{"formula": "ZrRuGe", "sg": "Ima2", "xc": "r²SCAN", "mean Bader basin volume (Zr) [Å³]": 13.4, "mean Bader basin volume (Ru) [Å³]": 18.7, "mean Bader basin volume (Ge) [Å³]": 17.3}